Calculated properties

formula  symmetry  system  method  result
Ga$_{2}$Al$_{3}$Sb$_{5}$  Imm2  neutral antimony vacancy (V$_{\mathrm{Sb}}$) (next to 1 Al and 3 Ga), simulation box of 30 atoms  GGA-PBEsol  theoretical gap between filled and empty levels 0.000 eV
fluorite-type Al$_{2}$Cu  Fm$\bar{3}$m  -  PBE+D3  density of states within about 0.2 eV of the Fermi level 0.278 states/eV per atom; mean Fermi velocity 11.71 10⁵ m/s